Calculated properties

HISS run on hole-induced peroxide defect (self-trapped holes, net charge +2) in underdense amorphous InGaZnO4 (4.75 g/cm³), on atoms up to a few Å from a valence-band-edge O atom initially bound to Zn at 1.92 and 1.94 Å and to In at 2.12 Å (remark: a learned potential made the glass; not checked against measurements, and a related check on crystals missed; a single hole may be bound too weakly; one site in one model; includes a lasting rearrangement of the glass) finished: (+/2+) thermodynamic transition level below the conduction band edge = 1.77 eV, (+/2+) thermodynamic transition level above the valence band edge = 1.63 eV